Calculated properties

1. an O vacancy near the interface of amorphous Al2O3 on SnO(001), 4.9 Å into the amorphous Al2O3 from interface 2, at a site bonded to 3 Al: HISS (remark: one site in one model; shallow levels aren't counted; a lower structure may be missing) thermodynamically stable charge state for all Fermi levels in the SnO gap 2 e